DFT results

[derived from HSE06 and from an estimate of the branch point (r²SCAN+rVV10)] PbGa4O8 (C2/m, monoclinic): shifted branch-point energy relative to the conduction band minimum = 0.40 eV
[derived from HSE06 and from an estimate of the branch point (r²SCAN)] ZnIn2SnO6 (Ibca, orthorhombic): shifted branch-point energy relative to the conduction band minimum = 0.43 eV
[derived from HSE06 and from an estimate of the branch point (r²SCAN)] Zn2SnGeN4 (Pmn2_1, orthorhombic): shifted branch-point energy relative to the conduction band minimum = -0.07 eV
[derived from HSE06 and from an estimate of the branch point (r²SCAN)] Tl2ZnSnO6 (Ibca, orthorhombic): shifted branch-point energy relative to the conduction band minimum = 1.220 eV
[derived from HSE06 and from an estimate of the branch point (r²SCAN)] Cd2SnGeN4 (I-4, tetragonal): shifted branch-point energy relative to the conduction band minimum = 0.59 eV
[derived from HSE06 and from an estimate of the branch point (r²SCAN+rVV10)] TeO3 (R32): shifted branch-point energy relative to the conduction band minimum = 1.170 eV